Calculated properties

| crystal | method | remark | activation barrier from the adsorbed reactant [eV] |
|---|---|---|---|
| H-transfer step from adsorbed BHOH to the Ru(0001) surface, BHOH* → BOH* + H* | rev-vdW-DF2 | this method missed its lab check; a bond is so stretched that an adsorbate may be little more than its pieces | 0.00 |